{"compound": "MoSeTe", "space_group": "#186", "method": "rev-vdW-DF2", "formation energy [eV/atom]": -0.45}
{"compound": "Cl2STa", "space_group": "#12", "method": "r2SCAN+rVV10", "formation energy [eV/atom]": -1.27}
{"compound": "Ir2Mg2Sr", "space_group": "#139", "system": "wavelength: 633, thickness: 10", "method": "r2SCAN", "spectrally averaged (400–700 nm) volume-normalised absorption of a small nanosphere in water [μm² per μm³]": 12.4, "spectrally averaged (700–1350 nm) volume-normalised absorption of a small nanosphere in water [μm² per μm³]": 3.6, "mean imaginary relative permittivity ε″ due to interband transitions in the 800–2500 nm range": 28.5}
{"compound": "O8Re2Zn", "space_group": "#164", "method": "r2SCAN", "formation energy [eV/atom]": -1.75}
{"compound": "LiNaS", "space_group": "#129", "method": "vdW-DF3-opt2", "formation energy [eV/atom]": -1.30}
{"compound": "F3RbSn2", "space_group": "#164", "method": "r2SCAN+rVV10", "formation energy [eV/atom]": -2.01}
{"compound": "Sb2O3", "space_group": "P21/c", "method": "r2SCAN+rVV10", "formation energy [eV/atom]": -1.42, "experiment": "Sb2O3 (cubic, Fd-3m): formation enthalpy -708.8 kJ/mol (298 K)"}
{"compound": "NZr3", "space_group": "#182", "method": "PBEsol", "phonon-limited resistivity along the most conductive direction at 300 K [micro-ohm cm]": 43.72, "ρ_max/ρ_min over crystal directions": 1.33, "phonon contribution to the electrical resistivity at 77 K (Ziman formula) [micro-ohm cm]": 7.77, "temperature coefficient of resistivity (TCR) due to electron-phonon scattering at 300 K [% per K]": 0.37, "electron mean free time in the Drude model at 300 K [fs]": 16.2, "plasma frequency (PBEsol) [eV]": 2.40}
{"compound": "CsCl-type RuZr", "method": "isotropic Eliashberg theory in r2SCAN", "superconducting transition temperature from isotropic Eliashberg theory [K]": 0.0}
{"compound": "B2RaS4", "space_group": "#79", "system": "temperature: 300", "method": "Boltzmann equation in PBEsol", "average phonon thermal conductivity at 300 K from Boltzmann transport with the PBEsol functional [W/(m·K)]": 7.13}
{"compound": "H6LaMgNa", "space_group": "#143", "method": "r2SCAN+rVV10", "formation energy [eV/atom]": -0.47}
{"compound": "KB5C", "space_group": "P4/nmm", "method": "r2SCAN, of the electrons alone, at long wavelengths", "refractive index": 2.397, "birefringence Δn": 0.055}
{"compound": "AcNbO3", "space_group": "#74", "method": "PBEsol", "formation energy [eV/atom]": -2.84}
{"compound": "CuLuS2", "space_group": "#14", "method": "r2SCAN+rVV10", "computed energy gap [eV]": 1.64}
{"compound": "Li3Pd2H", "space_group": "P-3m1", "method": "r2SCAN", "volume [Å³/atom]": 11.8}
{"compound": "H3LiO2Sc2", "space_group": "#160", "method": "r2SCAN, of the electrons alone, at long wavelengths", "refractive index": 2.533, "birefringence Δn": 0.283}